Calculated properties

[r²SCAN, for the best-conducting or the mean polarisation] BaCd2Zn4 in #139 (remark: above a zero of ε1 at 1.59 eV that is too damped to count): energy of the first plasmon for the polarisation of highest conductivity or averaged over polarisations = 9.73 eV
[r²SCAN, for the best-conducting or the mean polarisation] Ga3GeNi2 in #62 (remark: above a zero of ε1 at 2.08 eV that is too damped to count): energy of the first plasmon for the polarisation of highest conductivity or averaged over polarisations = 16.19 eV
[r²SCAN, for the best-conducting or the mean polarisation] SrTe4Y3 in #139: energy of the first plasmon for the polarisation of highest conductivity or averaged over polarisations = 2.00 eV
[r²SCAN+rVV10, for the best-conducting or the mean polarisation] SbSc3Te2 in #71 (remark: above a zero of ε1 at 1.35 eV that is too damped to count): energy of the first plasmon for the polarisation of highest conductivity or averaged over polarisations = 16.41 eV